DFT results

Compound	Space group	Case	Theory	Remark	Result
Ni3Si	Pm-3m	Be migration by the vacancy mechanism, on Ni's site, paired with a vacancy of Ni, rich limits set by the pure elements or spontaneous vacancies, ignoring other compounds	PBEsol on r²SCAN geometries	the same calculation in r2SCAN missed its lab check; an upper bound; diffusion in real samples may be far faster	Ni-rich activation energy for diffusion via equilibrium vacancies 2.74 eV; Si-rich activation energy for diffusion via equilibrium vacancies 2.03 eV
Ti2CN	I41/amd	Na migration by the vacancy mechanism, an ordered alloy, on Ti's site, paired with a vacancy of Ti	RPBE on r²SCAN geometries	the same calculation in r2SCAN missed its lab check; diffusion in real samples may be far faster	Q with thermal equilibrium vacancies (relative to bulk Ti) 9.16 eV
V2AlC (vanadium aluminium carbide)	#194	Rh diffusion by exchange with a vacancy, on the Al sublattice, in a pair with one Al vacancy	r²SCAN	this method missed its lab check; diffusion in real samples may be far faster	Q with thermal equilibrium vacancies (relative to bulk Al) 4.05 eV
HfN (hafnium(III) nitride)	#225	Bi diffusion by exchange with a vacancy, N-site species + V_N pair, chemical-potential range cut off by elemental precipitation or spontaneous vacancies, stability against other compounds not imposed	optB86b-vdW on r²SCAN geometries	the same calculation in r2SCAN missed its lab check; diffusion in real samples may be far faster	Hf-rich activation energy for diffusion via equilibrium vacancies 2.75 eV; N-rich activation energy for diffusion via equilibrium vacancies 4.41 eV
ZrN (zirconium(III) nitride)	#225	Ir diffusion by exchange with a vacancy, N-site species + V_N pair, chemical-potential range cut off by elemental precipitation or spontaneous vacancies, stability against other compounds not imposed	PBEsol on r²SCAN geometries	the same calculation in r2SCAN missed its lab check; diffusion in real samples may be far faster	Zr-rich activation energy for diffusion via equilibrium vacancies 3.46 eV; N-rich activation energy for diffusion via equilibrium vacancies 6.43 eV
NbSi2 (niobium disilicide)	#180	Zn diffusion by exchange with a vacancy, Si-site species + V_Si pair, chemical-potential range cut off by elemental precipitation or spontaneous vacancies, stability against other compounds not imposed	optB86b-vdW on r²SCAN geometries	the same calculation in r2SCAN missed its lab check; diffusion in real samples may be far faster	Nb-rich activation energy for diffusion via equilibrium vacancies 2.39 eV; Si-rich activation energy for diffusion via equilibrium vacancies 3.19 eV
RuAl (ruthenium monoaluminide)	#221	Bi diffusion by exchange with a vacancy, Al-site species + V_Al pair, chemical-potential range cut off by elemental precipitation or spontaneous vacancies, stability against other compounds not imposed	optB86b-vdW on r²SCAN geometries	the same calculation in r2SCAN missed its lab check; a structure wasn't relaxed in its final electronic state; an upper bound; the vacancy wasn't relaxed in its final electronic state; diffusion in real samples may be far faster	Ru-rich activation energy for diffusion via equilibrium vacancies 5.11 eV; Al-rich activation energy for diffusion via equilibrium vacancies 6.37 eV
HfB2 (hafnium diboride)	#191	Zn diffusion by exchange with a vacancy, Hf-site species + V_Hf pair, chemical-potential range cut off by elemental precipitation or spontaneous vacancies, stability against other compounds not imposed	RPBE on r²SCAN geometries	the same calculation in r2SCAN missed its lab check; may not be converged with the cell's size; an upper bound; diffusion in real samples may be far faster	Hf-rich activation energy for diffusion via equilibrium vacancies 9.22 eV; B-rich activation energy for diffusion via equilibrium vacancies 6.29 eV
NbC	Fm-3m	Zn migration by the vacancy mechanism, on C's site, paired with a vacancy of C, rich limits set by the pure elements or spontaneous vacancies, ignoring other compounds	r²SCAN	this method missed its lab check; diffusion in real samples may be far faster	Nb-rich activation energy for diffusion via equilibrium vacancies 2.64 eV; C-rich activation energy for diffusion via equilibrium vacancies 2.70 eV
RuTi	Pm-3m	Zn migration by the vacancy mechanism, on Ti's site, paired with a vacancy of Ti, rich limits set by the pure elements or spontaneous vacancies, ignoring other compounds	PBEsol on r²SCAN geometries	the same calculation in r2SCAN missed its lab check; may not be converged with the cell's size; an upper bound; diffusion in real samples may be far faster	Ru-rich activation energy for diffusion via equilibrium vacancies 5.21 eV; Ti-rich activation energy for diffusion via equilibrium vacancies 6.72 eV
Os (osmium)	#194	Pd diffusion by exchange with a vacancy, on the Os sublattice, in a pair with one Os vacancy	RPBE on r²SCAN geometries	the same calculation in r2SCAN missed its lab check on differences between solutes	intrinsic diffusion activation energy (equilibrium vacancies) 5.67 eV; Ea for diffusion at constant cv 2.60 eV
Ag (metallic silver)	#225	Rh diffusion by exchange with a vacancy, on the Ag sublattice, in a pair with one Ag vacancy	RPBE on r²SCAN geometries	the same calculation in r2SCAN missed its lab check on differences between solutes	intrinsic diffusion activation energy (equilibrium vacancies) 1.84 eV; Ea for diffusion at constant cv 1.21 eV